First-principles data

Calculations on MnAgAu (I4mm) with r²SCAN yield a states at Fermi level with spin-orbit coupling of 0.33 per eV per atom.

With r²SCAN, we obtain for Ta$_3$RhPt$_2$ (P4/mmm) a states at Fermi level with spin-orbit coupling of 0.64 per eV per atom and a cohesive energy with spin-orbit coupling of 6.97 eV/atom.

With r²SCAN, we obtain for Y$_3$Ir$_2$Au (P4/mmm) a states at Fermi level with spin-orbit coupling of 0.44 per eV per atom.

Calculations on MgIrCuZn (F-43m) with r²SCAN yield a states at Fermi level with spin-orbit coupling of 0.34 per eV per atom and a cohesive energy with spin-orbit coupling of 3.57 eV/atom.